According to Ziman's formula (on r²SCAN's electron-phonon coupling, with PBEsol's spin-orbit correction), AuI2 (C2/m) has a (1/ρ)(dρ/dT) of the phonon-limited resistivity at room temperature in r2SCAN with any SOC correction of 0.339 % per K.
According to Ziman's formula (on r²SCAN's electron-phonon coupling, with PBEsol's spin-orbit correction), Re2N (P6_3/mmc) has a (1/ρ)(dρ/dT) of the phonon-limited resistivity at room temperature in r2SCAN with any SOC correction of 0.399 % per K.
According to Ziman's formula (on r²SCAN's electron-phonon coupling, with PBEsol's spin-orbit correction), FeSi-type PtGa has a (1/ρ)(dρ/dT) of the phonon-limited resistivity at room temperature in r2SCAN with any SOC correction of 0.349 % per K.
According to Ziman's formula (on r²SCAN's electron-phonon coupling, with PBEsol's spin-orbit correction), TaMo4 (I4/mmm) has a (1/ρ)(dρ/dT) of the phonon-limited resistivity at room temperature in r2SCAN with any SOC correction of 0.381 % per K.
At the Ziman's formula (on r²SCAN's electron-phonon coupling, with PBEsol's spin-orbit correction) level, SrPtIn (Pnma) shows a (1/ρ)(dρ/dT) of the phonon-limited resistivity at room temperature in r2SCAN with any SOC correction of 0.344 % per K.
According to Ziman's formula (on r²SCAN's electron-phonon coupling, with PBEsol's spin-orbit correction), SrCa2Ir (Cmcm) has a (1/ρ)(dρ/dT) of the phonon-limited resistivity at room temperature in r2SCAN with any SOC correction of 0.343 % per K.
According to Ziman's formula (on r²SCAN's electron-phonon coupling, with PBEsol's spin-orbit correction), Sc3AsTe2 (R-3m) (spin-orbit: if heavy) has a (1/ρ)(dρ/dT) of the phonon-limited resistivity at room temperature in r2SCAN with any SOC correction of 0.365 % per K.
According to Ziman's formula (on r²SCAN's electron-phonon coupling, with PBEsol's spin-orbit correction), RbNa3Hg4 (Pmma) has a (1/ρ)(dρ/dT) of the phonon-limited resistivity at room temperature in r2SCAN with any SOC correction of 0.337 % per K.
According to Ziman's formula (on r²SCAN's electron-phonon coupling, with PBEsol's spin-orbit correction), Sc4Bi3Te (Pmm2) (spin-orbit: if heavy) has a (1/ρ)(dρ/dT) of the phonon-limited resistivity at room temperature in r2SCAN with any SOC correction of 0.366 % per K.
At the Ziman's formula (on r²SCAN's electron-phonon coupling, with PBEsol's spin-orbit correction) level, W2CuAl5 (P4/mmm) shows a (1/ρ)(dρ/dT) of the phonon-limited resistivity at room temperature in r2SCAN with any SOC correction of 0.383 % per K.
According to Ziman's formula (on r²SCAN's electron-phonon coupling, with PBEsol's spin-orbit correction), Sc2SbO (Pmmn) has a (1/ρ)(dρ/dT) of the phonon-limited resistivity at room temperature in r2SCAN with any SOC correction of 0.386 % per K.
At the Ziman's formula (on r²SCAN's electron-phonon coupling, with PBEsol's spin-orbit correction) level, ScNiIrSi3 (I4/mmm) shows a (1/ρ)(dρ/dT) of the phonon-limited resistivity at room temperature in r2SCAN with any SOC correction of 0.372 % per K.
According to Ziman's formula (on r²SCAN's electron-phonon coupling, with PBEsol's spin-orbit correction), HfTi3N4 (Pm-3m) has a (1/ρ)(dρ/dT) of the phonon-limited resistivity at room temperature in r2SCAN with any SOC correction of 0.410 % per K.
At the Ziman's formula (on r²SCAN's electron-phonon coupling, with PBEsol's spin-orbit correction) level, La2Rh2Sn (C2/c) shows a (1/ρ)(dρ/dT) of the phonon-limited resistivity at room temperature in r2SCAN with any SOC correction of 0.342 % per K.
According to Ziman's formula (on r²SCAN's electron-phonon coupling, with PBEsol's spin-orbit correction), InSnSb (P3m1) has a (1/ρ)(dρ/dT) of the phonon-limited resistivity at room temperature in r2SCAN with any SOC correction of 0.342 % per K.
At the Ziman's formula (on r²SCAN's electron-phonon coupling, with PBEsol's spin-orbit correction) level, Sc3Hf2N4 (C2/m) (spin-orbit: if heavy) shows a (1/ρ)(dρ/dT) of the phonon-limited resistivity at room temperature in r2SCAN with any SOC correction of 0.462 % per K.
At the Ziman's formula (on r²SCAN's electron-phonon coupling, with PBEsol's spin-orbit correction) level, Ta4Ru (R-3m) (spin-orbit: if heavy) shows a (1/ρ)(dρ/dT) of the phonon-limited resistivity at room temperature in r2SCAN with any SOC correction of 0.359 % per K.
According to Ziman's formula (on r²SCAN's electron-phonon coupling, with PBEsol's spin-orbit correction), Sr2PtAs2 (C2/m) has a (1/ρ)(dρ/dT) of the phonon-limited resistivity at room temperature in r2SCAN with any SOC correction of 0.344 % per K.
According to Ziman's formula (on r²SCAN's electron-phonon coupling, with PBEsol's spin-orbit correction), IrZn (P-6m2) has a (1/ρ)(dρ/dT) of the phonon-limited resistivity at room temperature in r2SCAN with any SOC correction of 0.351 % per K.
According to Ziman's formula (on r²SCAN's electron-phonon coupling, with PBEsol's spin-orbit correction), Zr4TlC3 (P6_3/mmc) has a (1/ρ)(dρ/dT) of the phonon-limited resistivity at room temperature in r2SCAN with any SOC correction of 0.407 % per K.
According to Ziman's formula (on r²SCAN's electron-phonon coupling, with PBEsol's spin-orbit correction), Sc2BiTe (R-3m) has a (1/ρ)(dρ/dT) of the phonon-limited resistivity at room temperature in r2SCAN with any SOC correction of 0.357 % per K.
According to Ziman's formula (on r²SCAN's electron-phonon coupling, with PBEsol's spin-orbit correction), MgHg2 (I4/mmm) has a (1/ρ)(dρ/dT) of the phonon-limited resistivity at room temperature in r2SCAN with any SOC correction of 0.339 % per K.
At the Ziman's formula (on r²SCAN's electron-phonon coupling, with PBEsol's spin-orbit correction) level, Y2HfN3 (P-3m1) shows a (1/ρ)(dρ/dT) of the phonon-limited resistivity at room temperature in r2SCAN with any SOC correction of 0.467 % per K.
At the Ziman's formula (on r²SCAN's electron-phonon coupling, with PBEsol's spin-orbit correction) level, InZr4Te8 (P-3m1) (spin-orbit: if heavy) shows a (1/ρ)(dρ/dT) of the phonon-limited resistivity at room temperature in r2SCAN with any SOC correction of 0.345 % per K.
At the Ziman's formula (on r²SCAN's electron-phonon coupling, with PBEsol's spin-orbit correction) level, In5Te6 (C2/m) shows a (1/ρ)(dρ/dT) of the phonon-limited resistivity at room temperature in r2SCAN with any SOC correction of 0.342 % per K.
According to Ziman's formula (on r²SCAN's electron-phonon coupling, with PBEsol's spin-orbit correction), TaMo7 (P4/mmm) has a (1/ρ)(dρ/dT) of the phonon-limited resistivity at room temperature in r2SCAN with any SOC correction of 0.384 % per K.
At the Ziman's formula (on r²SCAN's electron-phonon coupling, with PBEsol's spin-orbit correction) level, Rh3Te2 (Cmcm) shows a (1/ρ)(dρ/dT) of the phonon-limited resistivity at room temperature in r2SCAN with any SOC correction of 0.349 % per K.
According to Ziman's formula (on r²SCAN's electron-phonon coupling, with PBEsol's spin-orbit correction), CaPtP (P-6m2) has a (1/ρ)(dρ/dT) of the phonon-limited resistivity at room temperature in r2SCAN with any SOC correction of 0.364 % per K.
According to Ziman's formula (on r²SCAN's electron-phonon coupling, with PBEsol's spin-orbit correction), Zr3PbO (Cmcm) has a (1/ρ)(dρ/dT) of the phonon-limited resistivity at room temperature in r2SCAN with any SOC correction of 0.362 % per K.
According to Ziman's formula (on r²SCAN's electron-phonon coupling, with PBEsol's spin-orbit correction), TlCu4S3 (P4/mmm) has a (1/ρ)(dρ/dT) of the phonon-limited resistivity at room temperature in r2SCAN with any SOC correction of 0.351 % per K.
At the Ziman's formula (on r²SCAN's electron-phonon coupling, with PBEsol's spin-orbit correction) level, TlPb (R-3m) shows a (1/ρ)(dρ/dT) of the phonon-limited resistivity at room temperature in r2SCAN with any SOC correction of 0.335 % per K.
According to Ziman's formula (on r²SCAN's electron-phonon coupling, with PBEsol's spin-orbit correction), ThOs2SiC (Cmcm) has a (1/ρ)(dρ/dT) of the phonon-limited resistivity at room temperature in r2SCAN with any SOC correction of 0.385 % per K.